Simulation summary

1. GaInS2 [#187], cell parameters taken from InGaSe2: PBE+D3(BJ) Hill-averaged shear modulus GH 11.64 GPa, Young's modulus (Voigt–Reuss–Hill average) 26.32 GPa, elastic constant C11 62.91 GPa, elastic constant C12 11.99 GPa, elastic constant C13 0.41 GPa
2. O3ScTi [#160]: GGA-PBEsol electronic DOS in a window of about ±0.2 eV centered on the Fermi energy 0.453 states/eV per atom
3. GeSSe, sheet, in-plane εxx = εyy = -2%: GGA-PBEsol strain energy 9.327 meV/atom, average in-plane stress σ2D (+ tensile, − compressive) -2.251 N/m
4. Co2MoTa [#65]: PET-OMat-S (machine-learned potential) incompressibility 227 GPa
5. BiO3Ti [#221]: PET-MAD-S 1.6 (machine-learned potential) atomic volume 12.1 A^3/atom
6. HfS2Se6Sn3, sheet: GGA-PBEsol electron affinity 5.82 eV
7. Se3TeZr2 [#8], +1% (100) biaxial strain, out-of-plane dimension fixed: LDA electronic DOS in a window of about ±0.2 eV centered on the Fermi energy 0.126 states/eV per atom, strain energy 1.812 meV/atom, mean in-plane stress (negative in compression) 1.183 GPa
8. O5SnW [#38]: GGA-PBEsol (remark: doubtful: the gap is so narrow that the bands may be crossed or inverted) calculated band-gap energy 0.02 eV
9. ZnZr2 [#139]: GGA-PBE electronic DOS in a window of about ±0.2 eV centered on the Fermi energy 1.097 states/eV per atom
10. Ga3InSb4 [#121], atomic ordering with I-42m symmetry: GGA-PBEsol atomic volume 30.0 A^3/atom
11. zirconium mononitride [#187]: GGA-PBE electronic DOS in a window of about ±0.2 eV centered on the Fermi energy 0.771 states/eV per atom, mean Fermi velocity ⟨vF⟩ 3.086 10⁵ m/s, Hill-averaged shear modulus GH 115.7 GPa, Young's modulus (Voigt–Reuss–Hill average) 295.9 GPa, elastic constant C11 407.5 GPa, elastic constant C12 140.6 GPa; vs experiment: ZrN (cubic rocksalt, Fm-3m): shear modulus 157 GPa; ZrN (fcc, Fm-3m): Young's modulus 510 GPa
12. GeSi4 [#160], ε_[0001] = -1%, uniaxial: GFN1-xTB (tight binding) calculated smallest valence-to-conduction band gap at the same k-point 1.024 eV
13. Al2Ga3InN6 [#8]: PET-MAD-S 1.6 (machine-learned potential) (remark: without LO-TO splitting) highest optical phonon frequency at Γ 767 cm⁻¹
14. AlN2Y [#166]: PET-OMat-S (machine-learned potential) Hill-averaged shear modulus GH 80.27 GPa, Young's modulus (Voigt–Reuss–Hill average) 209.2 GPa, elastic constant C11 311.7 GPa, elastic constant C12 128.0 GPa, elastic constant C13 82.79 GPa, elastic constant C33 386.8 GPa
15. HfNi2Si3Ti2 [#6], (001) plane strained biaxially by +1%: GGA-PBEsol lattice constant a 4.656 Å, lattice parameter b 3.715 Å, lattice parameter c 6.606 Å, theoretical density 6.962 g/cm³, average nearest-neighbor distance 2.372 Å, minimum first-shell coordination distance d_min of Si 2.266 Å
16. GeSi3O8 [P3]: GGA-PBEsol atomic volume 16.2 A^3/atom
17. I2LuO2Sc [#99]: PBE+D3(BJ) incompressibility 41 GPa
18. O5TiW [#31], (001) plane strained biaxially by +0.5%: MACE-MPA-0 (machine-learned potential) strain energy 0.597 meV/atom, mean in-plane stress (negative in compression) 1.356 GPa
19. AsGa2P [#160]: LDA transverse sound velocity vt of the polycrystalline aggregate 3.213 km/s, Debye temperature (elastic) 386.1 K
20. magnesium orthosilicate [#227]: GGA-PBEsol effective mass of electrons 0.38 m0
21. C8SiSn7 [#156]: optB88-vdW heat of formation 1.10 eV per atom
22. BaO6PbZr2 [#25], (001) plane strained biaxially by +2%: PW91 (remark: doubtful) effective mass of electrons 0.69 m0
23. Ni2Cu3 [R-3m]: AM05 (remark: doubtful) largest on-site spin moment 0.131 μB
24. Be2STe [#115]: GGA-PBEsol (remark: doubtful: it includes the strain energy of another functional's geometry) heat of formation -0.64 eV per atom